First-principles data

Calculations on a CoAgCu<sub>2</sub>(11-20) slab (R3m, no. 160) (5.2 Å film) with HSE06 yield a work function of 4.07 eV.
With HSE06, we obtain for I substituting for Se (6-fold site) in a sheet of Bi2Se2Te (1 in 14) (remark: doubtful: the k-mesh, or the interpolation on it, may be too coarse) a work function of 4.66 eV.
Calculations on In substituting for Sc in ScCoBN (P4/nmm) (1 in 8) with LDA (remark: doubtful: it includes the strain energy of another functional's geometry) yield a substitution energy E<sub>sub</sub> of 5.34 eV.
With GGA-PBEsol, we obtain for Zr<sub>2</sub>TiNb<sub>3</sub>N<sub>6</sub> (P3m1, no. 156) an electronic DOS in a window of about ±0.4 eV centered on the Fermi energy of 0.355 states/eV per atom.
With GGA-PBEsol, we obtain for Ra<sub>2</sub>BiSb<sub>3</sub>O<sub>12</sub> (C2, no. 5) an electron band mass of 0.48 m0.
With r2SCAN+SOC, we obtain for a NbPtCu(11-20) slab (P-6m2, no. 187) (8.6 Å film) a work function of 4.72 eV.
With r2SCAN+rVV10, we obtain for a neutral Ta vacancy (next to 12 Fe and 4 Ta) in MgTa3Fe8 (P3m1) (36-atom cell) an electronic DOS in a window of about ±0.4 eV centered on the Fermi energy of 0.671 states/eV per atom, a spin polarization near the Fermi level of -4.04 %, a total spin magnetic moment of the cell of 44.76 μ_B and a maximum local spin moment of 2.441 μ_B.
With PBEsol+DMFT, we obtain for Fe<sub>3</sub>In (P6<sub>3</sub>/mmc, no. 194) a computed energy gap of 0.00 eV.